CsCl-type ruthenium monosilicide (space group Pm-3m, No. 221), -3.6% [111] uniaxial strain / PBEsol / D(E) averaged from about 0.2 eV below to about 0.2 eV above E_F 0.093 states/eV per atom / total energy per atom referenced to zero strain 13.52 meV/atom / stress along the uniaxial loading direction (positive for tension) -10.54 GPa
monoclinic PtTlF₆ (space group C2/m, No. 12) / r2SCAN / D(E) averaged from about 0.2 eV below to about 0.2 eV above E_F 0.235 states/eV per atom
orthorhombic copper germanium telluride (space group Imm2, No. 44) / LDA / D(E) averaged from about 0.2 eV below to about 0.2 eV above E_F 0.177 states/eV per atom
SrPb2Bi (space group P4/mmm), +0.8% biaxial strain in the (110) plane / LDA (remark: doubtful) / D(E) averaged from about 0.2 eV below to about 0.2 eV above E_F 0.559 states/eV per atom
rhombohedral AgErS₂ (space group R-3m, No. 166), fixed KErS₂ cell / PBEsol / D(E) averaged from about 0.2 eV below to about 0.2 eV above E_F 1.593 states/eV per atom / avg. Fermi velocity v_F 0.465 10⁵ m/s / spin polarization near the Fermi level -92.22 % / highest spin moment of any atom 2.727 μ_B
orthorhombic Sc₂TiPd₃ (space group Cmmm, No. 65) / rev-vdW-DF2 / D(E) averaged from about 0.2 eV below to about 0.2 eV above E_F 0.867 states/eV per atom
cubic Y₂AgSi (space group Fm-3m, No. 225), fixed La₂AgSi cell / r2SCAN / D(E) averaged from about 0.2 eV below to about 0.2 eV above E_F 0.822 states/eV per atom / avg. Fermi velocity v_F 3.273 10⁵ m/s
trigonal Pd₂Tl₃ (space group P-3m1, No. 164) / PBEsol / D(E) averaged from about 0.2 eV below to about 0.2 eV above E_F 0.286 states/eV per atom
BaPtCuZn (space group R3m) / PBEsol+SOC / D(E) averaged from about 0.2 eV below to about 0.2 eV above E_F 0.457 states/eV per atom
ZrAl (space group Pnma) / r2SCAN / D(E) averaged from about 0.2 eV below to about 0.2 eV above E_F 0.429 states/eV per atom
B19 TiPt, applied [100]–[010] shear of +2.25% / HSE06 / D(E) averaged from about 0.2 eV below to about 0.2 eV above E_F 0.661 states/eV per atom / avg. Fermi velocity v_F 4.403 10⁵ m/s / total energy per atom referenced to zero strain 1.813 meV/atom / shear component of the stress tensor 1.679 GPa
orthorhombic RuIr₃ (space group Cmmm, No. 65) / rev-vdW-DF2 / D(E) averaged from about 0.2 eV below to about 0.2 eV above E_F 0.914 states/eV per atom / avg. Fermi velocity v_F 6.671 10⁵ m/s
Ti2VPd3Ge3 (space group Amm2) / r2SCAN+SOC (remark: not the ground state; doubtful) / D(E) averaged from about 0.2 eV below to about 0.2 eV above E_F 0.667 states/eV per atom
CsCl-type PdAl, (001) in-plane biaxial strain of +2.4%, no out-of-plane cell relaxation / LDA / D(E) averaged from about 0.2 eV below to about 0.2 eV above E_F 0.321 states/eV per atom / avg. Fermi velocity v_F 10.42 10⁵ m/s / total energy per atom referenced to zero strain 17.10 meV/atom / average in-plane stress (tensile positive) 7.956 GPa
tetragonal YRh₂Sn (space group I4/mmm, No. 139), applied [110]–[001] shear of +4.5% / LDA+SOC / D(E) averaged from about 0.2 eV below to about 0.2 eV above E_F 0.449 states/eV per atom / avg. Fermi velocity v_F 4.782 10⁵ m/s
A15 V₃Sn, +0.5% equibiaxial strain in (001) / PBEsol / D(E) averaged from about 0.2 eV below to about 0.2 eV above E_F 1.556 states/eV per atom / total energy per atom referenced to zero strain 0.043 meV/atom / average in-plane stress (tensile positive) 0.560 GPa
orthorhombic TiPt₄Al (space group Cmmm, No. 65), (001) in-plane biaxial strain of +3%, no out-of-plane cell relaxation / WC / D(E) averaged from about 0.2 eV below to about 0.2 eV above E_F 0.442 states/eV per atom
cubic Sc₂IrGa (space group Fm-3m, No. 225) / v2-sregTM / D(E) averaged from about 0.2 eV below to about 0.2 eV above E_F 0.461 states/eV per atom / avg. Fermi velocity v_F 4.988 10⁵ m/s
HfSi (space group Cmcm) / r2SCAN+SOC / D(E) averaged from about 0.2 eV below to about 0.2 eV above E_F 0.233 states/eV per atom / avg. Fermi velocity v_F 5.148 10⁵ m/s
tetragonal Sr₄Au₂N (space group I4/mmm, No. 139) / PBEsol / D(E) averaged from about 0.2 eV below to about 0.2 eV above E_F 0.466 states/eV per atom / Voigt–Reuss–Hill shear modulus 17.83 GPa / Young's modulus (Voigt–Reuss–Hill average) 46.60 GPa / elastic stiffness c11 77.83 GPa / elastic stiffness c12 13.00 GPa / elastic stiffness c13 27.75 GPa
tetragonal Ir₃PtAl₄ (space group P4/mmm, No. 123) / MS1 / D(E) averaged from about 0.2 eV below to about 0.2 eV above E_F 0.191 states/eV per atom
orthorhombic Sr₂Mg₂PdPtSi₄ (space group C222, No. 21), +2.25% equibiaxial strain in (100) / rVV10 / D(E) averaged from about 0.2 eV below to about 0.2 eV above E_F 0.339 states/eV per atom / total energy per atom referenced to zero strain 9.102 meV/atom / average in-plane stress (tensile positive) 3.216 GPa
rhombohedral NiCu₂In₄ (space group R-3m, No. 166), fixed NiAu₂In₄ cell / PBEsol / D(E) averaged from about 0.2 eV below to about 0.2 eV above E_F 0.461 states/eV per atom
cubic Ba₂TiTaO₆ (space group Fm-3m, No. 225) / BLYP / D(E) averaged from about 0.2 eV below to about 0.2 eV above E_F 0.230 states/eV per atom
trigonal SnMoS₃Te (space group P3m1, No. 156), pressure: 4 GPa / SCAN+rVV10 (remark: doubtful) / D(E) averaged from about 0.2 eV below to about 0.2 eV above E_F 0.388 states/eV per atom
hexagonal zirconium monoxide (space group P-62m, No. 189), +1.6% [1-100] uniaxial strain / r2SCAN / D(E) averaged from about 0.2 eV below to about 0.2 eV above E_F 0.035 states/eV per atom / total energy per atom referenced to zero strain 3.032 meV/atom / stress along the uniaxial loading direction (positive for tension) 4.714 GPa
orthorhombic TiPdZn₂ (space group Pmmn, No. 59) / vdW-DF-C09 / D(E) averaged from about 0.2 eV below to about 0.2 eV above E_F 0.512 states/eV per atom
CoPdSi (space group F-43m) / HSE06 (remark: doubtful: a missing or small moment may come from starting with too little spin, or none) / D(E) averaged from about 0.2 eV below to about 0.2 eV above E_F 0.373 states/eV per atom / avg. Fermi velocity v_F 7.534 10⁵ m/s
orthorhombic Nb₂H (space group C222, No. 21) / LDA / D(E) averaged from about 0.2 eV below to about 0.2 eV above E_F 0.588 states/eV per atom / avg. Fermi velocity v_F 5.080 10⁵ m/s
tetragonal BaIn₄Ge₂Si (space group P4/mmm, No. 123), fixed BaMg₄Ge₂Si cell / PBEsol / D(E) averaged from about 0.2 eV below to about 0.2 eV above E_F 0.530 states/eV per atom
AgNiZn2 (space group P4/mmm) / vdW-DF-cx / D(E) averaged from about 0.2 eV below to about 0.2 eV above E_F 0.445 states/eV per atom / avg. Fermi velocity v_F 6.515 10⁵ m/s
β-lithium aluminide, (110) in-plane biaxial strain of +2.25%, no out-of-plane cell relaxation / BLYP / D(E) averaged from about 0.2 eV below to about 0.2 eV above E_F 0.182 states/eV per atom / avg. Fermi velocity v_F 5.363 10⁵ m/s / total energy per atom referenced to zero strain 5.280 meV/atom / average in-plane stress (tensile positive) 2.190 GPa